Simulation summary

Si₀.₅Ge₀.₅(100)-(2×1) with one H on each dimer atom versus amorphous SiO₂ with 4.1 OH per nm², initial uptake of tetrakis(ethylmethylamido)hafnium with no inhibitor, precursor gas at 10 Pa by transition-state theory on ωB97M-V//r²SCAN+rVV10 (no better than guessing on published processes) (remark: r2SCAN+rVV10 missed its lab check on sticking probabilities; first steps on ideal surfaces, not a film's selectivity; one patch of a glass that a learned potential made; the slab has a lower form; this approach missed its lab check on selectivity; uptake on SiO2 may be too high) → log₁₀ of the ratio of uptake rates, H-terminated SiGe to SiO₂, at 150 °C -2.3, log₁₀ of the ratio of uptake rates, H-terminated SiGe to SiO₂, at 250 °C -3.1, log₁₀ of the ratio of uptake rates, H-terminated SiGe to SiO₂, at 350 °C -3.6